Computed values

orthorhombic In₂Te₂S in Imm2
functional: GW (G₀W₀@r2SCAN)
computed smallest valence-to-conduction band separation at the same k-point: 2.05 eV
VBM quasiparticle weight Z: 0.77
quasiparticle weight at the conduction band minimum: 0.79
computed band-gap energy (incl. SOC): 1.88 eV
computed minimum vertical band gap in the presence of SOC: 1.88 eV

monoclinic Y₈CuAg₂ in C2/m
functional: DFT-r2SCAN
Fermi-level DOS projected onto Y 4d orbitals (per eV per Y atom): 0.97
Fermi-level DOS projected onto Cu 3d orbitals (per eV per Cu atom): 0.21
Fermi-level DOS projected onto Ag 4d orbitals (per eV per Ag atom): 0.057

tetragonal CaMg₂Al₂ in I4/mmm
functional: DFT-r2SCAN
width of the hyperbolic region: 0.00 eV
mean ε2 over 800–2500 nm (interband only, no Drude term): 25

monoclinic DyNi₂B₂ in C2/c
functional: DFT-r2SCAN
⟨V_Bader⟩(Dy): 15.2 Å3
⟨V_Bader⟩(Ni): 12.8 Å3
⟨V_Bader⟩(B): 9.4 Å3

CaRu(BO3)2 in R-3
functional: r2SCAN shifted to the HSE06 gap
refractive index in the long-wavelength limit: 2.02
high-frequency dielectric constant: 4.08
589 nm refractive index: 2.19
Δn (long-wavelength limit): 0.201
optical birefringence at 589 nm: 0.329
energy at which direct absorption first reaches 1 per micrometre: 2.21 eV

rhombohedral Rb₂BaCr₂O₈ in R3̄m
functional: DFT-r2SCAN
energy separation between the two highest valence bands: 0.02 eV

triclinic RbVO₂(IO₃)₂ in P1̄
functional: DFT-HSE06
computed band gap: 4.2 eV

orthorhombic RbPtO₂ in Cmcm
functional: DFT-r2SCAN
formation energy from the elements: -1.0 eV/atom

orthorhombic Ba₂BiAs in Cmcm
functional: r2SCAN+rVV10
volume-specific absorption cross-section σ_abs/V of a small sphere in H₂O (400–700 nm): 8.3 μm²/μm³
volume-specific absorption cross-section σ_abs/V of a small sphere in H₂O (700–1350 nm): 3.2 μm²/μm³

trigonal SrCrAsO₆ in P312
functional: r2SCAN+U shifted to the HSE06 gap
ordinary refractive index at 589 nm: 2.49
refractive index along the c axis at 589 nm: 2.14

triclinic C₂₁H₄₈N₃NaZn in P1
functional: r2SCAN+rVV10
⟨V_Bader⟩(Na): 9.7 Å3
⟨V_Bader⟩(Zn): 15.4 Å3
⟨V_Bader⟩(C): 8.7 Å3
⟨V_Bader⟩(N): 11.5 Å3
⟨V_Bader⟩(H): 7.3 Å3

ilmenite-type ZnTiO₃
functional: DFT-r2SCAN
shear modulus G: 62.7 GPa
Young modulus: 170 GPa
Poisson's coefficient ν: 0.35
ρ: 5.20 g cm⁻³
bulk modulus of elasticity: 191 GPa
AU: 1.7
measured: density = 5.12 g/cm³ (298 K)